CuNi2Y6 in Immm was studied in r²SCAN, where its small-sphere absorption in water over the 400–700 nm range equals 19 μm²/μm³ and its small-sphere absorption in water over the 700–1350 nm range equals 5.4 μm²/μm³.